crystal, space group, system, theory, density of states within about 0.2 eV of the Fermi level [states/eV per atom]
Cu4Al, I4/m, "(110) surface, 12.2 Å film", DFT (PBEsol), 0.320
Ga3RhSn2Y3, P-62m, "(10-10) surface, t_film = 12.4 Å", r2SCAN meta-GGA, 0.439